formula & space group & case & theory & result \\
\hline
Y3MoRu4 & P4/mmm & - & PET-OMat-S (machine-learned potential) & elastic tensor component C$_{44}$ 38.38 GPa; Hill-averaged Poisson ratio 0.333; aggregate compressional wave velocity V$_P$ 4.747 km s⁻¹; shear sound speed (polycrystalline) 2.377 km s⁻¹; Debye temperature (elastic) 300.4 K \\
Ti$_4$Ru$_4$C$_3$N & No. 107 & - & MACE-MPA-0 (machine-learned potential) & elastic tensor component C$_{44}$ 126.2 GPa; Hill-averaged Poisson ratio 0.269; aggregate compressional wave velocity V$_P$ 7.465 km s⁻¹; shear sound speed (polycrystalline) 4.198 km s⁻¹; Debye temperature (elastic) 618.0 K \\
MgIrCu$_2$ intermetallic & No. 123 & - & PET-OMat-S (machine-learned potential) & elastic tensor component C$_{44}$ 101.6 GPa; Hill-averaged Poisson ratio 0.317; aggregate compressional wave velocity V$_P$ 4.568 km s⁻¹; shear sound speed (polycrystalline) 2.364 km s⁻¹; Debye temperature (elastic) 329.9 K \\
LiMgZrAu intermetallic & No. 216 & - & GGA-PBEsol & elastic tensor component C$_{44}$ 81.09 GPa; Hill-averaged Poisson ratio 0.243; aggregate compressional wave velocity V$_P$ 4.763 km s⁻¹; shear sound speed (polycrystalline) 2.777 km s⁻¹; Debye temperature (elastic) 353.5 K \\
KTlBa$_2$Br$_6$ (potassium thallium barium bromide) & No. 146 & - & PET-MAD-S 1.6 (machine-learned potential) & elastic tensor component C$_{44}$ 5.48 GPa; Hill-averaged Poisson ratio 0.388; aggregate compressional wave velocity V$_P$ 2.340 km s⁻¹; shear sound speed (polycrystalline) 1.001 km s⁻¹; Debye temperature (elastic) 96.35 K \\
CsNaLiLaI$_6$ & No. 146 & - & GGA-PBEsol & elastic tensor component C$_{44}$ 3.77 GPa; max. Γ phonon freq. (computed cell) 194.3 cm-1; E$_{mix}$ (ref. CsNa$_2$LaI$_6$ and CsLi$_2$LaI$_6$, both R3) -0.846 meV per atom; Hill-averaged Poisson ratio 0.338; aggregate compressional wave velocity V$_P$ 2.036 km s⁻¹; shear sound speed (polycrystalline) 1.006 km s⁻¹ \\
Mg$_3$BN$_3$ & No. 123 & input structure in space group P4/mmm & PET-OMat-S (machine-learned potential) & elastic tensor component C$_{44}$ 35.88 GPa; Hill-averaged Poisson ratio 0.288; aggregate compressional wave velocity V$_P$ 8.196 km s⁻¹; shear sound speed (polycrystalline) 4.475 km s⁻¹; Debye temperature (elastic) 669.9 K \\
W$_2$IrRh intermetallic & No. 123 & - & PET-OMAD-S (machine-learned potential) & elastic tensor component C$_{44}$ 189.8 GPa; Hill-averaged Poisson ratio 0.274; aggregate compressional wave velocity V$_P$ 5.227 km s⁻¹; shear sound speed (polycrystalline) 2.917 km s⁻¹; Debye temperature (elastic) 395.5 K \\
ordered In$_{0.75}$Al$_{0.25}$Sb & No. 121 & - & PET-OMAD-S (machine-learned potential) & elastic tensor component C$_{44}$ 28.93 GPa; Hill-averaged Poisson ratio 0.282; Vickers hardness (empirical model) 3.312 GPa; aggregate compressional wave velocity V$_P$ 3.661 km s⁻¹; shear sound speed (polycrystalline) 2.018 km s⁻¹; Debye temperature (elastic) 208.6 K \\
Ni2CuMg3 & P-3m1 & - & PET-OMat-S (machine-learned potential) & elastic tensor component C$_{44}$ 27.19 GPa; Hill-averaged Poisson ratio 0.340; aggregate compressional wave velocity V$_P$ 5.051 km s⁻¹; shear sound speed (polycrystalline) 2.486 km s⁻¹; Debye temperature (elastic) 340.9 K \\
Cu$_2$ZnI$_4$ (copper zinc iodide) & No. 111 & - & PET-OMat-S+D3(BJ) (machine-learned potential) & elastic tensor component C$_{44}$ 20.32 GPa; Hill-averaged Poisson ratio 0.310; aggregate compressional wave velocity V$_P$ 2.922 km s⁻¹; shear sound speed (polycrystalline) 1.533 km s⁻¹; Debye temperature (elastic) 164.8 K \\
Ti$_4$CN$_3$ & No. 164 & - & PET-OMat-S (machine-learned potential) & elastic tensor component C$_{44}$ 78.58 GPa; Hill-averaged Poisson ratio 0.288; aggregate compressional wave velocity V$_P$ 9.003 km s⁻¹; shear sound speed (polycrystalline) 4.912 km s⁻¹; Debye temperature (elastic) 763.1 K \\